DFT results

When Tl3VO4 (Imm2) is calculated with r2SCAN, the nearest neighbours (V–O) is 1.71 Å and the nearest neighbours (Tl–O) is 2.50 Å.
When Sr2CoWO6 (C2/m) is calculated with r2SCAN+U, the nearest neighbours (W–O) is 1.92 Å, the nearest neighbours (Co–O) is 2.09 Å and the nearest neighbours (Sr–O) is 2.53 Å.
When Sr2TiIrO6 (C2/m, monoclinic) is calculated with r2SCAN, the nearest neighbours (Ti–O) is 1.95 Å, the nearest neighbours (Ir–O) is 1.99 Å and the nearest neighbours (Sr–O) is 2.60 Å.
We ran r2SCAN on ordered Hf0.75Ti0.25O2 (I-42m, tetragonal) and found that its nearest neighbours (Ti–O) is 1.85 Å and its nearest neighbours (Hf–O) is 2.04 Å.
When Ag2SnTeSe2 (Cmc21) is calculated with r2SCAN+rVV10, the nearest neighbours (Sn–Se) is 2.52 Å, the nearest neighbours (Ag–Se) is 2.62 Å and the nearest neighbours (Ag–Te) is 2.80 Å.
We ran r2SCAN on Al2(PO4)(OH)3 (C2/m) and found that its nearest neighbours (H–O) is 0.97 Å, its nearest neighbours (P–O) is 1.52 Å and its nearest neighbours (Al–O) is 1.76 Å.
We ran r2SCAN+rVV10 on Tl2SnAs2S6 (P-3) and found that its nearest neighbours (As–S) is 2.25 Å, its nearest neighbours (Sn–S) is 2.57 Å and its nearest neighbours (Tl–S) is 3.21 Å.
When beta-LiErO2 is calculated with r2SCAN, the nearest neighbours (Li–O) is 1.91 Å and the nearest neighbours (Er–O) is 2.18 Å.
When KCdCl3 (Pnma) is calculated with r2SCAN+rVV10, the nearest neighbours (Cd–Cl) is 2.52 Å and the nearest neighbours (K–Cl) is 3.19 Å.
We ran r2SCAN on tetrapotassium divanadate (C2/m, monoclinic) and found that its nearest neighbours (V–O) is 1.68 Å and its nearest neighbours (K–O) is 2.58 Å.
We ran r2SCAN+U on orthorhombic FeAlO3 and found that its nearest neighbours (Al–O) is 1.75 Å and its nearest neighbours (Fe–O) is 1.87 Å.
When Zr3SnO8 (P-43m, cubic) is calculated with r2SCAN, the nearest neighbours (Sn–O) is 1.97 Å and the nearest neighbours (Zr–O) is 2.13 Å.
When ordered Sr0.8Ca0.2Se (I4/mmm, tetragonal) is calculated with r2SCAN+rVV10, the nearest neighbours (Ca–Se) is 3.00 Å and the nearest neighbours (Sr–Se) is 3.04 Å.
When NaInS2 (R-3m, rhombohedral) is calculated with r2SCAN, the nearest neighbours (In–S) is 2.65 Å and the nearest neighbours (Na–S) is 2.88 Å.
When TlNbOBr4 (C2, monoclinic) is calculated with r2SCAN+rVV10, the nearest neighbours (Nb–O) is 1.77 Å, the nearest neighbours (Nb–Br) is 2.55 Å and the nearest neighbours (Tl–Br) is 3.31 Å.
When K2MnS2 (Ibam, orthorhombic) is calculated with r2SCAN+rVV10, the nearest neighbours (Mn–S) is 2.40 Å and the nearest neighbours (K–S) is 3.14 Å.